| Compound | Symmetry | Case | Theory | Remark | Result |
|---|---|---|---|---|---|
| monoclinic BiMoTi4(010) surface | #12 | 3.4 Å thick layer | HSE06 | - | average DOS within approximately ±0.2 eV of the Fermi level 1.069 states/eV per atom |
| tetragonal MoTa4(100) surface | #87 | 18.2 Å thick layer | r²SCAN | - | average DOS within approximately ±0.2 eV of the Fermi level 0.954 states/eV per atom |
| Y2GeCl2 | - | S substituting for Cl in a sheet, 1 in 14 | PBEsol | - | substitution energy E_sub 0.79 eV |
| Sc2HfIn3 | P4/mmm | - | PBEsol | - | elastic modulus C33 123.6 GPa; elastic modulus C44 69.12 GPa; Poisson's ratio ν_H in the Hill approximation 0.264; longitudinal sound velocity v_l (polycrystalline) 4.295 km/s; transverse acoustic velocity v_T in polycrystalline form 2.432 km/s; Debye temperature from elastic wave velocities 290.7 K |
| cubic TiSnBa2O6 | #225 | Ga dopant on a Ti site (Ga_Ti), on 1 of 4 sublattice sites | r²SCAN | - | lattice parameter along the a axis 8.139 Å; average bond length at the dopant site (6 nearest neighbors) 2.016 Å; atomic volume change ΔΩ/Ω_0 0.284 % |
| monoclinic CdAs2(010) surface | #14 | 8.0 Å thick layer | PBEsol | - | surface energy per unit area 0.42 J/m² |
| ScBN2 | P3m1 | (11-20) surface, 9.1 Å film | HSE06 | - | E_vac − E_CBM 1.21 eV |
| tetragonal Ga4RhSc5 | #123 | - | WC | doubtful: it includes the strain energy of another functional's geometry | ΔH_f -0.73 eV per atom |
| trigonal ordered ZnSe0.5Te0.5 | #156 | neutral Te-site vacancy (V_Te) (site 3 of 4), 48-atom cell, μ_i = μ_i(pure element) | BEEF-vdW | doubtful: it includes the strain energy of another functional's geometry | formation energy E_f 2.11 eV |
| Mg3YNi8 | R3m | Cd substituting for Mg (next to 4 Mg and 12 Ni), 1 in 12 | r²SCAN | - | lattice parameter along the a axis 4.833 Å; unit cell dimension c 23.86 Å; average bond length at the dopant site (16 nearest neighbors) 2.850 Å; atomic volume change ΔΩ/Ω_0 0.211 % |
| monoclinic MoLiRbO4 | #9 | Zn dopant on a Li site (Zn_Li), on 1 of 4 sublattice sites | PBEsol | - | total spin moment m_s of the cell 1 μ_B; max. atomic spin moment m_s 0.273 μ_B |
| tetragonal Ba2Ca2PBiO | #107 | neutral P-site vacancy (V_P), 35-atom cell, μ_i = μ_i(pure element) | AM05 | doubtful: it includes the strain energy of another functional's geometry | formation energy E_f 4.10 eV |
| La4GeSb | - | (001) slab, roughly 9 angstroms thick, using the ordered phase's crystallographic axes, outermost antimony atoms replaced by phosphorus | PBEsol | - | computed bandgap energy 0.00 eV |
| hexagonal ordered Hf1.5Zr0.5NbN3 | #187 | - | BEEF-vdW | - | average DOS within approximately ±0.4 eV of the Fermi level 0.343 states/eV per atom |
| monoclinic Bi3AsSe3 | #11 | - | vdW-DF3-opt1 | - | computed bandgap energy 0.57 eV |
| monoclinic ordered Ga0.875Al0.125P0.375As0.625 | #8 | Bi dopant on an As site (Bi_As) (site 4 of 5), on 1 of 10 sublattice sites | PBEsol | - | substitution energy E_sub 1.31 eV |